PBEsol gives Y2GeMoS8 (I-4m2) (-3% biaxial strain in the (001) plane) a strain energy per atom of 14.72 meV per atom and an average in-plane stress (tensile positive) of -3.419 GPa.
EAM (force field) predicts that Co2NiCu2 (R3m) (-1.5% biaxial strain in the (0001) plane) has a volume per atom of 11.1 Å^3/atom.